formula & symmetry & case & expt. & functional & remark & result \\
\hline
Na2SiSe3 & Cmc21 & -1% biaxial strain in the (001) plane & - & DFT-PBEsol & - & mh* (harmonic average over directions) 0.984 m0; strain energy per atom 1.201 meV/atom; mean in-plane stress (negative in compression) -0.613 GPa \\
CH8N4O4S & P-1 & at 2 GPa & - & r2SCAN+rVV10 & - & electron band mass 4.01 m0 \\
Na2SeO4 & Cmcm & +0.75% uniaxial strain along [010] & - & DFT (LDA) & - & calculated band gap Eg 3.24 eV \\
NiAs-type NiSe & - & - & NiSe (phase not stated): formation enthalpy = -0.38811 eV/atom & DFT-r2SCAN & - & formation enthalpy -0.27 eV/atom \\
SiGe & Pmma & - & - & DFT-PBEsol & - & E − E(P4322 ordering) 0.057 meV/atom \\
PbS2Sn & Amm2 & -0.5% biaxial strain parallel to (001) & - & rVV10 & - & average volume per atom 25.9 A^3/atom \\
La3FeAl2O9 & Cmmm & -1.6% uniaxial strain along [010] & - & DFT-PBEsol & doubtful & strain energy per atom 2.771 meV/atom; σ_uniaxial (tensile > 0) -5.290 GPa \\
MgCuSn2 & Cmcm & - & - & DFT-r2SCAN & - & D(E) averaged from about 0.2 eV below to about 0.2 eV above EF 0.370 states/eV per atom \\